DFT results

We ran r²SCAN shifted to the HSE06 gap on cerium chromium nitride (Ce3CrN6) [No. 36] and found that its refractive index along the a axis at 589 nm is 3.61, its refractive index along the b axis at 589 nm is 3.58 and its index of refraction along c at a wavelength of 589 nm is 3.75.
When PtZn2 [Immm] is calculated with DFT (r2SCAN), the interband ε2 at 0.5 eV is 13, the interband ε2 at 0.75 eV is 8.5, the interband ε2 at 1 eV is 8.4, the interband ε2 at 1.25 eV is 13, the interband ε2 at 1.5 eV is 16 and the interband ε2 at 2 eV is 8.8.
When ZrNiCuGa intermetallic [No. 216] is calculated with DFT (r2SCAN), the interband ε2 at 3 eV is 18 and the interband ε2 at 5 eV is 14.
When IrPtZnGa intermetallic [No. 216] is calculated with DFT (r2SCAN), the DOS at the Fermi level (SOC included) is 0.43 per eV per atom.